Calculated properties

OH-terminated amorphous SiO$_2$ (4.1 OH nm⁻²), reaction [C2H3O2]* + RuCpEt(CO)2 → [C2H3O2]Ru(C5H5)Et(CO)* + CO (RuCpEt(CO)2 = dicarbonyl(cyclopentadienyl)(ethyl)ruthenium) at a full inhibitor layer of acetic acid (bound by AcOH + OH* → C2H3O2* + H2O; 3.4 per nm²), less one molecule per cell,, at a gas pressure of 10 Pa, in a 1.45 nm² simulation cell / transition-state theory on ωB97M-V//r2SCAN+rVV10 (remark: not checked against measurements; an unconfirmed saddle; one patch of a glass that a learned potential made; the slab has a lower form; with estimated vibrations) / log10 of the net rate per site in s⁻¹, ignoring competing reactions (150 °C) -23.6 / log10 of the net rate per site in s⁻¹, ignoring competing reactions (250 °C) -19.3 / log10 of the net rate per site in s⁻¹, ignoring competing reactions (350 °C) -16.4
bare (100) face of TiN, reaction [C4H7O2]* + Ru(tmm)(CO)3 → [C4H7O2]Ru(tmm)(CO)2* + CO (Ru(tmm)(CO)3 = tricarbonyl(trimethylenemethane)ruthenium) at a full inhibitor layer of butanoic acid (bound by nPrCOOH → C4H7O2* + ½ H2; 5.6 per nm²), less one molecule per cell,, at a gas pressure of 10 Pa, in a 1.78 nm² simulation cell / transition-state theory on rev-vdW-DF2//r2SCAN+rVV10 (remark: not checked against measurements; from a constrained structure, not a true saddle; its electronic state is in doubt; the final products' energy is unknown; with estimated vibrations) / log10 of the net rate per site in s⁻¹, ignoring competing reactions (150 °C) -55.5 / log10 of the net rate per site in s⁻¹, ignoring competing reactions (250 °C) -45.3 / log10 of the net rate per site in s⁻¹, ignoring competing reactions (350 °C) -38.4
clean Cu(111), reaction Hf(MeCp)2Me2 → Hf(MeCp)2Me* + Me* (Hf(MeCp)2Me2 = dimethylbis(methylcyclopentadienyl)hafnium) at a full inhibitor layer of butanethiol (bound by BuSH → C4H9S* + ½ H2; 6.1 per nm²), at a gas pressure of 10 Pa, in a 1.48 nm² simulation cell / transition-state theory on rev-vdW-DF2//r2SCAN+rVV10 (remark: not checked against measurements; a higher saddle may lie on the way; a product has no bond to the surface, and might desorb; a surface atom is drawn up, over an unknown barrier; from a constrained structure, not a true saddle; the product can fall back, so it assumes a further step that takes 1 s; the top may be a constrained point on the way into the layer; with estimated vibrations) / log10 of the net rate per site in s⁻¹, ignoring competing reactions (150 °C) -39.0 / log10 of the net rate per site in s⁻¹, ignoring competing reactions (250 °C) -33.1 / log10 of the net rate per site in s⁻¹, ignoring competing reactions (350 °C) -30.0
clean W(110), reaction Mo(cht)(CO)3 → Mo(cht)(CO)2* + CO* (Mo(cht)(CO)3 = tricarbonyl(cycloheptatriene)molybdenum) at a full inhibitor layer of 3-hexyne (bound by hexyne → C6H9* + ½ H2; 3.4 per nm²), less one molecule per cell,, at a gas pressure of 10 Pa, in a 1.48 nm² simulation cell / transition-state theory on r2SCAN+rVV10 (remark: not checked against measurements; a spectator ligand has slipped on or left its metal; from a constrained structure, not a true saddle; the rate leaves out the wait in a deeper state, so may be far too fast; the top may be a constrained point on the way into the layer; with estimated vibrations) / log10 of the net rate per site in s⁻¹, ignoring competing reactions (150 °C) 2.7 / log10 of the net rate per site in s⁻¹, ignoring competing reactions (250 °C) 1.4 / log10 of the net rate per site in s⁻¹, ignoring competing reactions (350 °C) 0.5